Calculated properties

We ran MACE-MPA-0 (machine-learned potential) on Si5CGe4 (No. 44) (+0.5% (001) biaxial strain) and found that its lowest optical phonon at the zone centre (negative if imaginary) is 73.31 cm⁻¹.
When the Fe-Co-Pt compound Fe2Co2Pt (No. 160) is calculated with MACE-MPA-0 (machine-learned potential), the lowest optical phonon at the zone centre (negative if imaginary) is 61.95 cm⁻¹.
When the Ir-Pd compound Ir3Pd (No. 221) is calculated with LDA, the lowest optical phonon at the zone centre (negative if imaginary) is 114.8 cm⁻¹.
We ran PBE on aluminium tantalate (No. 119) (-1% (001) biaxial strain) and found that its lowest optical phonon at the zone centre (negative if imaginary) is 177.6 cm⁻¹, its mean electronic relative permittivity is 4.413, its long-wavelength refractive index (mean over directions) is 2.101 and its birefringence (extraordinary less ordinary index) is 0.014.
We ran r2SCAN+rVV10 on ordered Hf0.6Zr0.4Se2 (No. 164) (+1% (0001) biaxial strain) and found that its lowest optical phonon at the zone centre (negative if imaginary) is 12.45 cm⁻¹.
When TiS2 (P-3m1) is calculated with rev-vdW-DF2, the lowest optical phonon at the zone centre (negative if imaginary) is 149.2 cm⁻¹.
We ran MACE-MPA-0 (machine-learned potential) on ZrMoSi4 (zirconium molybdenum silicide) (No. 22) and found that its lowest optical phonon at the zone centre (negative if imaginary) is 139.9 cm⁻¹.
When Al2PSb (R3m) (+2% biaxial strain in the (0001) plane, other dimensions held) is calculated with PET-OMat-S (machine-learned potential), the lowest optical phonon at the zone centre (negative if imaginary) is 73.41 cm⁻¹.
When lanthanum orthotantalate (No. 13) (uniaxial strain ∥ [001]: +1%, transverse dimensions constant) is calculated with PBEsol, the lowest optical phonon at the zone centre (negative if imaginary) is 100.8 cm⁻¹.
We ran PET-OMAD-S (machine-learned potential) on Mg2GeSiN4 (Pc) and found that its lowest optical phonon at the zone centre (negative if imaginary) is 169.4 cm⁻¹.
We ran MACE-MPA-0+D3(BJ) (machine-learned potential) on HfNiGe (hafnium nickel germanide) (No. 216) (+2% (001) biaxial strain) and found that its lowest optical phonon at the zone centre (negative if imaginary) is 172.6 cm⁻¹.
When 6H-carborundum (No. 186) is calculated with PET-OMAD-S (machine-learned potential), the lowest optical phonon at the zone centre (negative if imaginary) is 137.1 cm⁻¹.
We ran LDA on SrAgAs (P63/mmc) (-2.4% uniaxial strain along [1-100]) and found that its lowest optical phonon at the zone centre (negative if imaginary) is 47.12 cm⁻¹.
We ran r2SCAN on HfTiO4 (P21/c) (+2% uniaxial strain along [100]) and found that its lowest optical phonon at the zone centre (negative if imaginary) is -165.7 cm⁻¹.
When rutile hafnium dioxide (No. 136) is calculated with PET-OMat-S (machine-learned potential), the lowest optical phonon at the zone centre (negative if imaginary) is 93.77 cm⁻¹.
When the Mo-Pd compound Mo3Pd (No. 221) is calculated with PBEsol, the lowest optical phonon at the zone centre (negative if imaginary) is 164.9 cm⁻¹.